First-principles data

PBEsol gives a neutral gold-site vacancy in Zr$_{2}$IrAuSn$_{2}$ in R3m (24-atom cell) an average outward displacement of the defect's nearest neighbors of -0.126 angstrom and a maximum host-atom displacement Δr$_{max}$ of 0.198 angstrom.
PBE+D3(BJ) gives a neutral tantalum-site vacancy in TaMoS$_{3}$Te in P3m1 (24-atom cell) an average outward displacement of the defect's nearest neighbors of 0.046 angstrom and a maximum host-atom displacement Δr$_{max}$ of 0.083 angstrom.
r2SCAN gives a neutral nitrogen-site vacancy (site 5 of 7) in Hf$_{5}$ZrTiN$_{7}$ in Cm (42-atom cell) an average outward displacement of the defect's nearest neighbors of 0.023 angstrom and a maximum host-atom displacement Δr$_{max}$ of 0.035 angstrom.
PBE gives a neutral selenium-site vacancy (site 2 of 2) in KNaLi$_{2}$Se$_{2}$ in P4mm (24-atom cell) an average outward displacement of the defect's nearest neighbors of 0.022 angstrom and a maximum host-atom displacement Δr$_{max}$ of 0.175 angstrom.
PBE predicts that a neutral cadmium-site vacancy (site 2 of 3) in MgCd$_{3}$HgTe$_{5}$ in Imm2 (30-atom cell) has an average outward displacement of the defect's nearest neighbors of -0.171 angstrom and a maximum host-atom displacement Δr$_{max}$ of 0.178 angstrom.
r2SCAN gives a neutral hafnium-site vacancy in HfZrN$_{2}$ in P$\bar{3}$m1 (32-atom cell) an average outward displacement of the defect's nearest neighbors of 0.111 angstrom and a maximum host-atom displacement Δr$_{max}$ of 0.115 angstrom.
PBEsol gives a neutral Al vacancy (site 3 of 3) in GaAlSb2 in P3m1 (36-atom cell) an average outward displacement of the defect's nearest neighbors of -0.331 angstrom and a maximum host-atom displacement Δr$_{max}$ of 0.385 angstrom.
PBE+D3(BJ) gives neutral antisite sulfur on the selenium sublattice (site 1 of 3) in In$_{3}$GaSe$_{3}$S in P3m1 (32-atom cell) an average outward displacement of the defect's nearest neighbors of -0.029 angstrom and a maximum host-atom displacement Δr$_{max}$ of 0.030 angstrom.
r2SCAN+D3(BJ) gives a neutral tantalum-site vacancy in TaWS$_{2}$Se$_{2}$ in P3m1 (24-atom cell) an average outward displacement of the defect's nearest neighbors of 0.045 angstrom and a maximum host-atom displacement Δr$_{max}$ of 0.160 angstrom.
PBEsol predicts that a neutral nitrogen-site vacancy (next to 6 In) in YIn$_{2}$N$_{3}$ in P$\bar{3}$m1 (24-atom cell) has an average outward displacement of the defect's nearest neighbors of -0.001 angstrom and a maximum host-atom displacement Δr$_{max}$ of 0.010 angstrom.
PBEsol predicts that neutral antisite tellurium on the selenium sublattice (site 2 of 2) in Cd$_{3}$SeTe$_{2}$ in P3m1 (36-atom cell) has an average outward displacement of the defect's nearest neighbors of 0.132 angstrom and a maximum host-atom displacement Δr$_{max}$ of 0.158 angstrom.
PBEsol gives neutral antisite aluminum on the phosphorus sublattice (site 2 of 2) in Al$_{8}$P$_{4}$Sb$_{3}$As in R3m (32-atom cell) an average outward displacement of the defect's nearest neighbors of 0.074 angstrom and a maximum host-atom displacement Δr$_{max}$ of 0.153 angstrom.
LDA predicts that neutral antisite iron on the indium sublattice in InFeO$_{3}$ in P6$_{3}$/mmc (30-atom cell) has an average outward displacement of the defect's nearest neighbors of -0.219 angstrom and a maximum host-atom displacement Δr$_{max}$ of 0.222 angstrom.
r2SCAN predicts that neutral antisite tungsten on the molybdenum sublattice in MoWO$_{6}$ in P4mm (32-atom cell) has an average outward displacement of the defect's nearest neighbors of 0.009 angstrom and a maximum host-atom displacement Δr$_{max}$ of 0.016 angstrom.
PBE+D3(BJ) gives a neutral sulfur-site vacancy (site 2 of 6) in PdTaNbS$_{6}$ in Cm (27-atom cell) an average outward displacement of the defect's nearest neighbors of 0.098 angstrom and a maximum host-atom displacement Δr$_{max}$ of 0.197 angstrom.
PBEsol gives a neutral oxygen-site vacancy (site 2 of 3) in beta-gallia (30-atom cell) an average outward displacement of the defect's nearest neighbors of -0.038 angstrom and a maximum host-atom displacement Δr$_{max}$ of 0.361 angstrom.
PBEsol gives a neutral oxygen-site vacancy (3-fold site) in Hf$_{3}$TiO$_{8}$ in I$\bar{4}$2m (24-atom cell) an average outward displacement of the defect's nearest neighbors of -0.020 angstrom and a maximum host-atom displacement Δr$_{max}$ of 0.230 angstrom.
PBE predicts that neutral antisite carbon on the silicon sublattice (site 2 of 2) in 4H-silicon carbide (under -0.75% of biaxial strain in the (0001) plane, 32-atom cell) has an average outward displacement of the defect's nearest neighbors of -0.185 angstrom and a maximum host-atom displacement Δr$_{max}$ of 0.214 angstrom.
PBEsol predicts that a neutral O vacancy (next to 2 Mg and 2 Zr) in Mg2ZrO4 in Imma (28-atom cell) has an average outward displacement of the defect's nearest neighbors of -0.014 angstrom and a maximum host-atom displacement Δr$_{max}$ of 0.124 angstrom.
PBEsol gives a neutral tellurium-site vacancy in Pb$_{4}$S$_{2}$SeTe in P$\bar{1}$ (32-atom cell) an average outward displacement of the defect's nearest neighbors of -0.130 angstrom and a maximum host-atom displacement Δr$_{max}$ of 0.184 angstrom.
PBE+D3(BJ) predicts that a neutral sulfur-site vacancy (site 4 of 4) in MoSSe in P3m1 (36-atom cell) has an average outward displacement of the defect's nearest neighbors of 0.003 angstrom and a maximum host-atom displacement Δr$_{max}$ of 0.084 angstrom.
PBEsol predicts that neutral antisite titanium on the chromium sublattice in TiCrC$_{2}$ in R$\bar{3}$m (28-atom cell) has an average outward displacement of the defect's nearest neighbors of 0.041 angstrom and a maximum host-atom displacement Δr$_{max}$ of 0.042 angstrom.
PBEsol gives neutral antisite niobium on the nickel sublattice in NbNiSi in F$\bar{4}$3m (24-atom cell) an average outward displacement of the defect's nearest neighbors of 0.085 angstrom and a maximum host-atom displacement Δr$_{max}$ of 0.122 angstrom.
PBEsol gives neutral antisite selenium on the sulfur sublattice in Mn$_{2}$SSe in R$\bar{3}$m (28-atom cell) an average outward displacement of the defect's nearest neighbors of 0.108 angstrom and a maximum host-atom displacement Δr$_{max}$ of 0.113 angstrom.
PBE+D3(BJ) gives a neutral Mo vacancy (site 2 of 2) in TiMo3S8 in P-6m2 (36-atom cell) an average outward displacement of the defect's nearest neighbors of 0.049 angstrom and a maximum host-atom displacement Δr$_{max}$ of 0.073 angstrom.
PBE predicts that a neutral oxygen-site vacancy (site 3 of 6) in Ba$_{3}$HfTi$_{2}$O$_{9}$ in Pmm2 (30-atom cell) has an average outward displacement of the defect's nearest neighbors of 0.312 angstrom and a maximum host-atom displacement Δr$_{max}$ of 0.312 angstrom.
PBE+D3(BJ) gives neutral antisite chlorine on the bromine sublattice in VBrCl in Cm (36-atom cell) an average outward displacement of the defect's nearest neighbors of -0.017 angstrom and a maximum host-atom displacement Δr$_{max}$ of 0.033 angstrom.
PBEsol gives neutral antisite aluminum on the gallium sublattice in InGaAlAs$_{3}$ in Imm2 (30-atom cell) an average outward displacement of the defect's nearest neighbors of 0.001 angstrom and a maximum host-atom displacement Δr$_{max}$ of 0.005 angstrom.
r2SCAN gives a neutral N vacancy (site 5 of 5) in YSc3AlN5 in R3m (30-atom cell) an average outward displacement of the defect's nearest neighbors of 0.097 angstrom and a maximum host-atom displacement Δr$_{max}$ of 0.103 angstrom.
PBEsol predicts that neutral antisite cobalt on the platinum sublattice in CoPtSi$_{4}$ in R$\bar{3}$m (24-atom cell) has an average outward displacement of the defect's nearest neighbors of -0.126 angstrom and a maximum host-atom displacement Δr$_{max}$ of 0.139 angstrom.
rev-vdW-DF2 gives neutral antisite selenium on the tantalum sublattice in WTaSe$_{4}$ in P$\bar{6}$m2 (24-atom cell) an average outward displacement of the defect's nearest neighbors of 0.121 angstrom and a maximum host-atom displacement Δr$_{max}$ of 0.153 angstrom.
r2SCAN+D3(BJ) gives a neutral W vacancy (next to 6 S) in W2S3Se in R3m (24-atom cell) an average outward displacement of the defect's nearest neighbors of 0.028 angstrom and a maximum host-atom displacement Δr$_{max}$ of 0.105 angstrom.